{"formula": "Li2HCl", "sg": "R-3m, rhombohedral", "case": "+2% [1-100] uniaxial strain", "xc": "rev-vdW-DF2", "energy relative to the unstrained cell [meV/atom]": 0.618, "uniaxial stress, positive in tension [GPa]": 0.733}
{"formula": "InGaB2N4", "sg": "P-42m", "xc": "PBE", "bulk modulus [GPa]": 222}